DFT results

[r2SCAN+U] tetragonal CrTiTaO6 (space group P42nm): net magnetization = 0.0 μB per atom
[r2SCAN+rVV10] rock-salt potassium bromide: mean vibrational wavenumber of the K sublattice = 115 cm^-1, mean vibrational wavenumber of the Br sublattice = 78 cm^-1
[DFT (r2SCAN)] Cr (space group Im-3m), at 600 K: lattice component of thermal conductivity (κl) = 150 W m-1 K-1, monoisotopic lattice thermal conductivity = 210 W m-1 K-1, κ_lat (grain size 100 nm) = 72 W m-1 K-1, phonon thermal diffusivity Dph = 48 mm²/s, isochoric heat capacity Cv = 3.10 MJ/(m³ K), heat-capacity-weighted anharmonic linewidth-to-frequency ratio in percent = 0.14
[r2SCAN + spin-orbit coupling] orthorhombic Ca3LaP2N (space group Immm) (remark: The undoped crystal's own electrons and holes change the coefficient by 10 μV/K or more up to 10¹⁸ per cm³ at 900 K, and the second set's often at heavier doping and lower temperature too. Those values hang on the gap, and on giving electrons and holes the same relaxation time. r2SCAN usually makes a gap too narrow. HSE06 gives these bands a gap of 1.41 eV): Seebeck coefficient S (undoped, DOS scattering, 600 K) = -635 μV/K, Seebeck coefficient S (undoped, DOS scattering, 900 K) = -403 μV/K
[r2SCAN+rVV10] orthorhombic potassium tetrabromoaluminate (space group Pnna): K root mean square displacement (1D RMSD) at 0 K = 0.071 Å, Al root mean square displacement (1D RMSD) at 0 K = 0.057 Å, Br root mean square displacement (1D RMSD) at 0 K = 0.059 Å
[DFT (r2SCAN)] ScVO4 (space group P2/c): frequency of the strongest IR mode = 734 cm^-1, maximum IR mode intensity = 1525 km/mol, ΣI_IR = 8585 km/mol, ωLO,max = 913 cm^-1
[DFT (r2SCAN)] monoclinic SrMnN2 (space group P21/c), 300 K: percentage ratio of third-order to harmonic forces under classical thermal sampling = 18, four-phonon share of heat-carrying phonon scattering in per cent = 9, percent of lattice heat conduction due to interband phonon tunneling = 13
[r2SCAN+rVV10] tetragonal Ba2Sr2Bi2O (space group I4/mmm) (remark: without LO-TO splitting): highest phonon wavenumber at q = 0 (without LO–TO splitting) = 248 cm^-1
[r2SCAN + spin-orbit coupling] rhombohedral Ba2La2ZnW2O12 (space group R-3), conduction electrons (remark: The electrons are so heavy that they may hop rather than move in bands, which the calculation assumes): thermopower at 600 K for a doping level of 1e+18 cm⁻³ = -796 μV/K, thermopower at 600 K for a doping level of 1e+19 cm⁻³ = -597 μV/K, thermopower at 600 K for a doping level of 1e+20 cm⁻³ = -399 μV/K, thermopower at 600 K for a doping level of 1e+21 cm⁻³ = -198 μV/K
[DFT (r2SCAN)] trigonal CuScS2 (space group P3m1): dω/dP of the highest-frequency phonon = 6.1 cm-1/GPa, mode gamma of the highest-energy phonon = 1.51, γ_min for phonon modes with ω ≥ 50 cm-1 = 1.26, incompressibility = 91 GPa
[r2SCAN + spin-orbit coupling] orthorhombic La2ZnSnS5 (space group Cmc21) (remark: The undoped crystal's own electrons and holes change the coefficient by 10 μV/K or more up to 10¹⁹ per cm³ at 900 K, and the second set's often at heavier doping and lower temperature too. Those values hang on the gap, and on giving electrons and holes the same relaxation time. r2SCAN usually makes a gap too narrow. HSE06 gives these bands a gap of 1.09 eV): a-axis Seebeck coefficient αa (undoped, T = 600 K) = -272 μV/K, a-axis Seebeck coefficient αa (undoped, T = 900 K) = -267 μV/K, intrinsic Seebeck coefficient along the b axis at 600 K = 222 μV/K, intrinsic Seebeck coefficient along the b axis at 900 K = 214 μV/K, thermopower S (undoped, c direction, 600 K) = 99 μV/K, thermopower S (undoped, c direction, 900 K) = 15 μV/K
[DFT (r2SCAN)] monoclinic Ca2RhZrO6 (space group P21/c), 600 K: median MFP of heat-carrying phonons = 19 nm, median phonon group velocity (heat-carrying modes) = 3.7 km/s, median phonon lifetime (heat-carrying modes) = 4.5 ps
[DFT (r2SCAN)] orthorhombic Ba5Si2N6 (space group P212121): main Raman peak position = 788 cm^-1, area percentage of the strongest Raman peak = 9, scattering efficiency of the most intense Raman band = 220 ×10⁻⁹ per cm per sr, sum of the scattering efficiencies of all Raman lines = 2400 ×10⁻⁹ per cm per sr, Tr(ε∞)/3 = 5.96
[HSE06 + spin-orbit coupling] orthorhombic Cs5Nb2S4Cl9 (space group Immm), conduction electrons (remark: The electrons are so heavy that they may hop rather than move in bands, which the calculation assumes): maximum PF/τ at 300 K = 6.1 ×10¹⁰ W/(m K² s), maximum PF/τ at 600 K = 8.0 ×10¹⁰ W/(m K² s), maximum PF/τ at 900 K = 8.2 ×10¹⁰ W/(m K² s)
[r2SCAN+U] cubic SrCu3Mn4O12 (space group Im-3): distance between the nearest manganese and oxygen atoms = 1.92 Å, distance between the nearest copper and oxygen atoms = 1.94 Å, distance between the nearest strontium and oxygen atoms = 2.58 Å
[r2SCAN+U] monoclinic Ba2GdMoO6 (space group C2/m) (remark: without LO-TO splitting): highest phonon wavenumber at q = 0 (without LO–TO splitting) = 788 cm^-1